Calculated properties

LAK ΔSCF on r2SCAN geometries gives an O atom (neighbours Ga at 1.85 Å (which has 4 O), Ga at 1.94 Å (5 O), In at 2.09 Å (5 O); 2.83 Å from the defect) at an O vacancy holding one H (charge +1; as H on metal; the missing O was bonded to 3 In; nearest metals In at 2.2 Å, In at 2.5 Å, In at 2.6 Å, In at 2.8 Å and Ga at 3.0 Å) in a-In-Ga-O (cation ratio In:Ga = 3:1) (remark: not checked against measurements; a learned potential made the glass; without the cell's charged background, about 0.2 eV higher per unit of positive charge) a XPS chemical shift ΔE_b of the O 1s level relative to its mean in the defect-free film of 0.56 eV. r2SCAN molecular dynamics gives one impact of a neutral 25 eV Ar atom on hydroxylated monoclinic HfO2(001), with 7.6 bridging OH per nm² (incident along the normal, aimed at a point 0.1 Å from the highest Hf atom, on a line that passes 1.83 Å from O at the top and 1.78 Å from O 0.3 Å below the top, slab at 0 K) (remark: not checked against measurements; one trajectory, not a mean) a count of broken slab bonds among the remaining atoms after relaxation of 0.00. HSE06+D3(BJ) gives a Se vacancy with added F near the interface of h-BN on monolayer WSe2 (at a depth of 1.6 Å in single-layer WSe₂ from interface 1) (remark: one site in one model; includes a wider rearrangement of the stack; this method missed its lab check) a (+1/0) charge transition level above the VBM of monolayer WSe₂ of 0.76 eV and a (0/-1) charge transition level above the VBM of monolayer WSe₂ of 1.58 eV. transition-state theory on rev-vdW-DF2//r2SCAN+rVV10 gives the etch step (*CH2)Si(CH3)3 + HCl(g) → *CH3 + SiCl(CH3)3(g) (HCl breaking the last Si-C back bond) on α-cristobalite SiO2(101) with 4.9 single silanols per nm² (1.63 nm² cell) (remark: r2SCAN+rVV10 missed its lab check on barriers) a decadic logarithm of the barrier-crossing frequency per vacant site in s⁻¹ from the gas at 1 Torr and 25 °C of -9.5, a decadic logarithm of the barrier-crossing frequency per vacant site in s⁻¹ from the gas at 1 Torr and 250 °C of -4.5, a decadic logarithm of the barrier-crossing frequency per vacant site in s⁻¹ from the gas at 1 Torr and 600 °C of -1.8, a log₁₀ of the surface reaction rate constant k (s⁻¹) from the adsorbed state at 25 °C of -3.5, a log₁₀ of the surface reaction rate constant k (s⁻¹) from the adsorbed state at 250 °C of 3.3 and a log₁₀ of the surface reaction rate constant k (s⁻¹) from the adsorbed state at 600 °C of 6.9.